Calculated properties

According to DFT (r2SCAN), the Er-Pd-Zn compound ErPdZn in P-62m has a plasma frequency of 3.88 eV, a rms Fermi velocity of 3.98 ×10⁵ m/s, a resistivity times mean free path of 14.7 ×10⁻¹⁶ Ω m², a lowest plasma frequency of 3.28 eV, a highest plasma frequency of 4.87 eV and a resistivity times mean free path along best axis of 9.29 ×10⁻¹⁶ Ω m². At the r2SCAN+U+rVV10 level, potassium manganese neptunium chloride (KMnNpCl6) in P-31c shows a sizes of spin moments (with spin-orbit coupling, Mn) of 4.49 μB and a sizes of spin moments (with spin-orbit coupling, Np) of 3.55 μB. According to DFT (r2SCAN), cadmium oxide (CdO) in P6_3/m has a distance to the next valence band of 0.17 eV. At the r2SCAN shifted to the HSE06 gap level, Ba2Fe2OSe2F2 in I4/mmm shows a refractive index at 589 nm (across c) of 2.25 and a refractive index at 589 nm (along c) of 2.08. According to r2SCAN+rVV10, Ba5BiSbO2 in P4/mmm has a volume of 33.5 Å³/atom. At the DFT (r2SCAN) level, K6CuSi2O8 in P-1 shows a bulk over shear modulus of 1.99, a longitudinal sound speed of 5.01 km/s, a transverse sound speed of 2.75 km/s, a mean sound speed of 3.07 km/s, a Debye temperature of 355 K and a minimum lattice thermal conductivity of 0.89 W/(m K). At the DFT (r2SCAN) level, calcium nickel antimonide (CaNi2Sb2) in P4/nmm shows a states at Fermi level with spin-orbit coupling of 0.55 per eV per atom. At the DFT (r2SCAN) level, NaRa4Sb3O12 in Im-3m shows a mean Bader charge (Na) of 0.89 e, a mean Bader charge (Ra) of 1.64 e, a mean Bader charge (Sb) of 2.94 e and a mean Bader charge (O) of -1.35 e.